Crystal & Space group & Case & Method & Remark & Result \\
\hline
SrZn$_3$Ag$_2$ & P6/mmm & - & vdW-DF-cx & - & atomic volume 19.1 A^3/atom \\
CaInN & P4/nmm & - & r2SCAN & - & theoretical density 5.120 g/cm³; mean NN distance 2.164 Å; lattice constant a 3.657 Å; unit-cell parameter c 8.193 Å; mean bond length between the Ca site and its 5 nearest neighbours 2.544 Å \\
In$_4$AsPBi$_2$ & I$\bar{4}$ & -0.75% (001) biaxial strain & r2SCAN & - & lowest zone-center optical phonon frequency (negative if imaginary) 34.05 cm-1 \\
TaNb5S6 & P-31m & +2% biaxial strain in the (0001) plane & LDA (VWN) & - & N(E) within ~0.4 eV of E$_F$ 0.637 states/eV per atom \\
Mg$_4$SSe$_3$ & Cm & - & PBEsol & - & lowest zone-center optical phonon frequency (negative if imaginary) 56.93 cm-1 \\
YInSe$_2$ & R3m & - & r2SCAN & without LO-TO splitting & maximum zone-center phonon frequency (no LO-TO splitting) 197 cm-1 \\
MgCrF$_6$ & R$\bar{3}$ & - & PBEsol & - & net magnetization 0.25 Bohr magnetons per atom \\
KNa$_2$Au$_3$BiSb & R3m & - & PET-OMat-S+D3(BJ) (machine-learned potential) & without LO-TO splitting & maximum zone-center phonon frequency (no LO-TO splitting) 188 cm-1 \\
RbMgAuS$_2$ & Cmme & - & r2SCAN & without LO-TO splitting & maximum zone-center phonon frequency (no LO-TO splitting) 376 cm-1 \\
Ta$_5$Ru & Cmmm & +1.5% uniaxial strain parallel to [100] & HSE06 & - & N(E) within ~0.2 eV of E$_F$ 0.657 states/eV per atom; strain energy per atom 1.853 meV atom⁻¹; applied uniaxial stress (σ > 0 for tension) 2.406 GPa \\
MgZnNa$_2$F$_6$ & Fm$\bar{3}$m & - & PBEsol & doubtful & direction-averaged hole mass m$_h$ (harmonic mean) 4.690 m0 \\
Pt$_4$Pb & I4/m & - & TM & - & N(E) within ~0.2 eV of E$_F$ 0.767 states/eV per atom \\